- ruthenium (0001) surface (hcp) with one aluminum adatom in each surface cell, 101 Å² surface supercell: DFT (r2SCAN) mean Ru-Al bond length between added atoms and the substrate 2.46 Å
- low-density amorphous InGaZnO₄ (5.24 g/cm³), O atom (bonded to 1 Ga and 2 Zn at 1.90 to 1.96 Å), undefected host, quenched structure no. 6: DFT (r2SCAN) (remark: such values missed their lab check; a learned potential made the glass) quadrupole coupling C_Q of ¹⁷O -2.83 MHz, field-gradient asymmetry η 0.85
- atomic Ni adsorbed on Al/Ni-terminated NiAl(110) precovered with 2.1 I per nm², supercell area of 0.94 nm²: rev-vdW-DF2 shortest bond from adsorbate Ni to surface Al 2.32 Å, shortest bond from adsorbate Ni to surface Ni 2.68 Å
- magnesium and tungsten co-doped Hf₀.₅Zr₀.₅O₂, monoclinic P21/c polymorph, 3.12% and 3.12% of cation sites respectively, 0 GPa, Hf₁₅Zr₁₅MgWO₆₄ quasirandom supercell, single configuration: DFT (r2SCAN) mean static permittivity (at fixed strain) 19.4, lowest principal static permittivity (at fixed strain) 15.9, middle principal static permittivity (at fixed strain) 20.2, highest principal static permittivity (at fixed strain) 22.1
- otherwise bare Si(001)-2×1 with a single-atomic-layer Ge termination, reaction SiH3* → SiH2* + H* (decomposition of an adsorbed fragment; the group's H moves to a surface Ge atom that is three or more bonds from its site, and its Si atom bonds to a surface Ge atom that is two bonds from its site) at the two atoms of one dimer (Ge-SiH3 and Ge-H), 2.36 nm² supercell: HSE06-D3(BJ)//r2SCAN+rVV10 (remark: r2SCAN+rVV10 missed its lab check on barriers; a state with two lone dangling bonds may have a lower, spin-polarized form) activation barrier 1.48 eV, reverse barrier 1.30 eV
- 4H-silicon carbide, interstitial phosphorus, 4H, q = +3: DFT (PBEsol) (remark: from a small supercell, whose images affect the defect strongly; the force constants are rough) on-site force constant of P (softest direction) 20.4 eV/Å², on-site force constant of P (intermediate direction) 24.8 eV/Å², on-site force constant of P (stiffest direction) 24.8 eV/Å²
- amorphous oxide with a metal composition of In:Ga:Zn = 5:1:6, O atom (bonded to 1 In and 3 Zn; to 1 In and 2 Zn without the defect; 3.70 Å from the defect) at interstitial H (charge -1; as a hydroxyl; nearest metals Zn at 2.4 Å, Zn at 2.5 Å, In at 2.7 Å, Zn at 2.9 Å and Zn at 3.3 Å): DFT (r2SCAN) (remark: such values missed their lab check; a learned potential made the glass; it may ionize in a larger cell; metals trap two of the electrons, and in HSE06 such forms are almost never as stable as charge +1) quadrupole coupling C_Q of ¹⁷O 3.86 MHz, field-gradient asymmetry η 0.45
- calcium–gallium neutral-atom pair in isolation, lowest-energy state found, classical scattering from the repulsive branch, as a function of c.m. collision energy: scalar-relativistic LDA (remark: not checked against measurements) momentum-transfer cross section (at 100 eV) 3.63 Å², momentum-transfer cross section (at 300 eV) 2.10 Å², momentum-transfer cross section (at 1000 eV) 1.06 Å², momentum-transfer cross section (at 3000 eV) 0.530 Å²
- gas-phase reaction NH3 + cyclo[OSiH2OSiH2OSiH2OSiH2] → NH2SiH2OSiH2OSiH2OSiH2OH, second reactant: a molecular model of a siloxane ring of four Si; surface modeled: silica: r2SCAN-D4//ωB97X-D3(BJ) (remark: not checked against measurements) activation enthalpy at 298 K (from separated reactants, singlet path) 110.6 kJ/mol
- hydroxylated monoclinic HfO2(-111), with 2.3 terminal OH and 2.3 bridging OH per nm², after replacing 3.1 OH per nm² by F, 1.31 nm² cell: r2SCAN+rVV10 (remark: from a provisional projection) mean F-Hf ICOHP (added F bonded to 1 Hf) -6.64 eV, mean F-Hf bond order ICOBI (added F bonded to 1 Hf) 0.77
- one Re atom on free-standing pristine monolayer 1T-PtS2, at the transition state for passing through: r2SCAN+rVV10 (remark: the spin state depends on the k-mesh) Hirshfeld moment of Re 0.11 μB, net spin moment 1 μB
- α-cristobalite SiO2(101) with 4.9 Si-H per nm², etch step (*O)3SiH + HF(g) + HF(g) → (*O)3SiF + HF(g) + H2(g) (HF replacing H, with a second HF as the proton's relay), cell area 1.63 nm²: r2SCAN+rVV10 Si-F distance at the transition state (a bond that the reaction forms) 1.86 Å, F-H distance at the transition state (a bond that the reaction forms) 1.13 Å, H-H distance at the transition state (a bond that the reaction forms) 0.95 Å, F-H distance at the transition state (a bond that the reaction breaks, shorter of two) 1.16 Å, F-H distance at the transition state (a bond that the reaction breaks, longer of two) 1.21 Å, Si-H distance at the transition state (a bond that the reaction breaks) 1.65 Å
- cubic rhodium silicide [No. 198]: PBEsol on rescaled r2SCAN geometries (remark: not checked against measurements) bulk ballistic conductance per area at 300 K (along [110]) 0.101 ×10¹⁵ S/m²
- breakdown of CH₃C(C)NCCHN already adsorbed on Al/Co-terminated CoAl(110) into CH₃C(C)NC* and HCN*: harmonic transition-state theory on rev-vdW-DF2 (remark: this method missed its lab check on barriers) log10 of the forward rate constant in s⁻¹ (200 °C) 0.8, log10 of the forward rate constant in s⁻¹ (300 °C) 3.0, log10 of the forward rate constant in s⁻¹ (400 °C) 4.6
- ring-opening step cyclo[BBB]* → BBB* on the Ir(111) surface: harmonic transition-state theory on RPBE//rev-vdW-DF2 (remark: no saddle, as the path falls straight to the products; a reactant or product has no intact minimum) log10 of the backward rate constant in s⁻¹ (300 °C) 3.4
- MoCl₂(ads) → MoCl(ads) + Cl(ads) on Si-terminated tetragonal MoSi₂(112): harmonic transition-state theory on optB88-vdW//rev-vdW-DF2 (remark: the same calculation in rev-vdW-DF2 missed its lab check on barriers) log10 of the forward rate constant in s⁻¹ (200 °C) 5.7, log10 of the forward rate constant in s⁻¹ (300 °C) 6.9, log10 of the forward rate constant in s⁻¹ (400 °C) 7.8, log10 of the backward rate constant in s⁻¹ (300 °C, per site at unit coverages) 4.1
- β-gallium oxide, phosphorus at the oxygen position, charge -1, on the O site with 3 Ga at 1.84 to 1.94 Å, atom: Ga with 3 O at 1.85 to 1.88 Å and 1 P at 2.19 Å, 2.2 Å from the defect: r2SCAN ΔSCF (remark: such values missed their lab check, which had only other elements) core-level Ga 2p binding-energy shift (relative to the same site in the perfect crystal) -0.75 eV, core-level Ga 2p binding-energy shift (relative to the mean over Ga's sites in the perfect crystal) -0.71 eV, initial-state part of the Ga 2p shift (relative to the same site in the perfect crystal) -0.31 eV, final-state (screening) part of the Ga 2p shift (relative to the same site in the perfect crystal) -0.44 eV
- (Ga, Cl) co-doped rutile TiO₂ with 2 Ga replacing Ti and 2 Cl replacing O in 8 formula units, lowest-energy config. found, zero-stress cell, s.g. Cm, ideal-rutile axes a ≤ b, monodomain, const. strain, 0 K: r2SCAN+rVV10 with PBEsol's Born charges and ε∞ (remark: this method missed its lab check; the cell is polar, so this may be a frozen ferroelectric's response; undoped rutile TiO2 comes out much too soft) lowest principal static permittivity 19.5, middle principal static permittivity 41.9, highest principal static permittivity 43.8
- H₂O adsorbate on a clean RuAl(110) substrate, undissociated, 1.00 molecules/nm²: r2SCAN+rVV10 shortest bond from adsorbate O to surface Ru 2.30 Å, largest change in O-H bond length on adsorption 0.005 Å
- clean Si(001)-2×1, band of the wag of SiH2 bonded to Cl and Si (one mode per cell) at the reacting site after the step SiH3Cl(g) → SiH2Cl* + H* (at the two atoms of one dimer (bare Si and bare Si)), 2.4 nm² cell: rev-vdW-DF2 (remark: not checked against measurements; the product may have lower forms) infrared intensity (per cell, field normal to the surface) 46 km/mol
- ZB indium phosphide, interstitial chlorine: hybrid DFT (HSE06) (remark: a lower state may be missing; this method missed its lab check) transition level above valence band (+1/-1) 1.06 eV, transition level below conduction band (+1/-1) 0.36 eV
- gas-phase dissociative ionization e⁻ + AlMe(CF3) → AlMe + CF3⁺ + 2 e⁻: B2GP-PLYP-D3(BJ)//ωB97X-D3(BJ) (remark: not checked against measurements) thermochemical threshold energy at 0 K 10.92 eV
- Sb in place of one Sc atom 4.9 Å below the Al/Sc-terminated Al3Sc(111) surface: rev-vdW-DF2 height of Sb above the clean surface's top atoms -4.50 Å, displacement of Sb from the lattice site 0.42 Å, distance from Sb to the nearest Al 2.78 Å, Bader charge of Sb -1.02 e, largest displacement of a host atom 0.23 Å
- clean (111) surface of copper, N atom (in C2H6N; bonded to 2 C, and to 2 Cu of the surface) of the adsorbed product of the step SiMe3(NMe2) → SiMe3* + NMe2*, adsorption density 1.14 nm⁻²: r2SCAN ΔSCF on r2SCAN+rVV10 geometries (remark: not checked against measurements; the product may have lower forms) core-level N 1s binding-energy shift (relative to N bonded to 2 C and Si in gaseous SiMe3(NMe2), after adding the adsorbate-free surface's work function) -1.26 eV, initial-state part of the N 1s shift (relative to N bonded to 2 C and Si in gaseous SiMe3(NMe2), after adding the adsorbate-free surface's work function) 1.94 eV, final-state (screening) part of the N 1s shift (relative to N bonded to 2 C and Si in gaseous SiMe3(NMe2), after adding the adsorbate-free surface's work function) -3.20 eV
- gas-phase ion-pair formation e⁻ + Ta(NtBu)(OH)3 → Ta(NtBu)(OH)2⁺ + OH⁻ + e⁻: PBE0-D3(BJ)//ωB97X-D3(BJ) (remark: not checked against measurements) thermochemical threshold energy at 0 K 10.58 eV
- 7 at.% F-doped silica glass (SiOF) modeled as Si₃₆F₈O₆₈, one Kr atom, most stable site in a single supercell, center 3.07 Å from the nearest unperturbed host atom, shortest guest–host distance d(Kr–F) = 3.13 Å, static: r2SCAN+rVV10 (remark: the glass is a bond-switching model) harmonic wavenumber of the guest with the glass held still (highest mode) 70 cm-1, harmonic wavenumber of the guest with the glass held still (2nd highest mode) 60 cm-1, harmonic wavenumber of the guest with the glass held still (3rd highest mode) 30 cm-1
- gas-phase reaction [GaCl2(NH2)]2 → 2 GaCl2(NH2): ωB97M(2)//PBE0-D3(BJ) (remark: not checked against measurements) dissociation enthalpy at 298 K 230.7 kJ/mol
- free-standing wz-ZnO(0001) (bulk space group P6_3mc, thickness of 3 cation layers), (2×2) surface cell, OH⁻ on the positive face and H⁺ on the negative face, 2 of each added per 36 Å²: r2SCAN+rVV10 (remark: not checked against measurements; rough, as the bare film leaves this phase) energy change from the bare film (per pair of charges put on the faces, taking up H2O, negative if favorable) -1.307 eV
- LaF3(0001), ligand transfer F* + SiHCl(CH3)2 → Cl* + SiHF(CH3)2, which hands Cl to a top La atom (originally bonded to 9 F), 1.33 nm² cell: ωB97M-V//r2SCAN+rVV10 (remark: r2SCAN+rVV10 missed its lab check on barriers; includes a rearrangement after desorption) overall barrier (largest rise from any state to a later one, desorption included) 0.57 eV
- Heusler Pd₂HfAl [No. 225]: hybrid DFT (HSE06) (remark: not checked against measurements; the lattice has imaginary phonons at 295 K in one or more functionals) product ρλ of resistivity and mean free path (constant mean free path) 11.7 ×10⁻¹⁶ Ω m²
- P42/nmc tetragonal ZrO₂, Al on 18.8% of cation sites, compensating O vacancies on 4.69% of O sites, 0 GPa, Zr₂₆Al₆O₆₁ quasirandom supercell, single configuration: r2SCAN+rVV10 (remark: the tetragonal cell is distorted, and is tetragonal only on average) density 5.556 g/cm³, effective polar phonon frequency 291 cm-1
- a-InZnO (In:Zn = 1:3), In atom (neighbours O at 2.12, 2.12, 2.13, 2.16 and 2.30 Å; nearest metal Zn at 2.86 Å; 4.74 Å from the defect) at an O vacancy (charge +1; the missing O was bonded to 2 In and 2 Zn; nearest metals Zn at 1.8 Å, Zn at 2.3 Å, In at 2.4 Å, In at 2.6 Å and Zn at 2.8 Å): DFT (r2SCAN) (remark: a learned potential made the glass; it may ionize in a larger cell; this form is never the stable one in HSE06) net s spin on the atom (in its PAW sphere) 0.006 electrons, net p spin on the atom (in its PAW sphere) 0.001 electrons, net d spin on the atom (in its PAW sphere) 0.000 electrons